Calculated properties

Crystal & Space group & Case & Theory & Remark & Result \\
\hline
an extra W atom in amorphous W2C & - & relaxed from the largest voids, mean over sites & RPBE on r2SCAN geometries & the same calculation in r2SCAN missed its lab check; a learned potential made the glass; the glass settled further at some sites; a lower path may be missing; some hops don't start from their lowest state; single hops understate the barrier to diffusion & min Em (single hop) 1.80 eV; E_sol at the saddle point of the easiest hop, referenced to bulk W 2.90 eV \\
cobalt disilicide (CoSi2) & Fm-3m & hydrogen interstitial (H_i) & LAK + defect scattering theory & not checked against measurements & specific residual resistivity (dilute limit) 1.30 μΩ cm per at.% \\
methylated amorphous SiO2 (a model of SiOCH), with 2.8 Si-CH3 and 1.4 OH per nm² & - & reaction O-H* + Ta(NtBu)(NMe2)3 → O-Ta(NHtBu)(NMe2)3* (Ta(NtBu)(NMe2)3 = (tert-butylimido)tris(dimethylamido)tantalum), 1.45 nm² cell, gas at 10 Pa & transition-state theory on optB88-vdW//r2SCAN+rVV10 & r2SCAN+rVV10 missed its lab check on sticking probabilities; one patch of a glass that a learned potential made; the product can fall back, so it assumes a further step that takes 1 s; the slab may have a lower form; with estimated vibrations & log10 of the net rate per site in s⁻¹ at 150 °C, ignoring competing reactions 4.1; log10 of the net rate per site in s⁻¹ at 250 °C, ignoring competing reactions 2.2; log10 of the net rate per site in s⁻¹ at 350 °C, ignoring competing reactions -1.1; log10 of the net rate per site in s⁻¹ at 450 °C, ignoring competing reactions -3.4 \\
an adatom of Na on free-standing monolayer 2H-MoTe2 & - & - & rev-vdW-DF2 & not checked against measurements & uncharged-defect formation energy (μ_Na from bulk bcc Na) 0.08 eV \\
SiH3N(C(CH3)(NCH(CH3)2))(CH(CH3)2)* → iPr-amd* + SiH3* on Co(0001) & - & iPr-amd: N,N'-diisopropylacetamidinate & optB88-vdW//rev-vdW-DF2 & not checked against measurements & surface reaction energy ΔE, each adsorbate in its own cell -1.94 eV \\
beta-silicon carbide & - & substitutional boron on the silicon site (B_Si), [defect] = 1×10²⁰ cm⁻³, q = -1, ignoring scattering from mobile carriers & HSE06 (partly with r2SCAN force constants) + T-matrix and Boltzmann transport & the same calculation in r2SCAN missed its lab check on dopants that give free carriers; the defect's scattering is probably a little low & mean phonon-defect scattering rate τ⁻¹ at a frequency of 2 THz 0.027 ns⁻¹; mean phonon-defect scattering rate τ⁻¹ at a frequency of 3 THz 0.14 ns⁻¹; mean phonon-defect scattering rate τ⁻¹ at a frequency of 4 THz 0.45 ns⁻¹; mean phonon-defect scattering rate τ⁻¹ at a frequency of 6 THz 2.4 ns⁻¹; mean phonon-defect scattering rate τ⁻¹ at a frequency of 8 THz 12 ns⁻¹; mean phonon-defect scattering rate τ⁻¹ at a frequency of 12 THz 80 ns⁻¹ \\
H/Ge(110) at a coverage of one H on every top-layer Ge atom & - & etch step (*Ge)(*GeH)GeF2 + HF(g) → (*Ge)GeF3 + *GeH2 (HF breaking the Ge-Ge chain bond; once the site has reacted with 1 HF), cell area 1.36 nm² & HSE06-D3(BJ)//r2SCAN+rVV10 & not checked against measurements & energy change on adsorption of the intact reactant (negative if bound) -0.33 eV; E_rxn (product minus isolated reactants) 0.20 eV \\
Mo & Im-3m & interstitial S, most stable site, S next to 6 Mo & r²SCAN & - & minimum S-Mo distance 2.14 angstrom; distance from S to the nearest ideal Mo lattice site 1.58 angstrom \\